- Mo4Cr3 (space group P6/mmm), neutral Mo vacancy (14-fold site), 28-atom cell, Cr-rich: TM (remark: doubtful: it includes the strain energy of another functional's geometry) formation energy 3.13 eV